W (space group Im-3m), (12 5 5) surface, unreconstructed, vicinal to (211) by PBEsol (remark: not checked against measurements) -> E_vac − EF 4.30 eV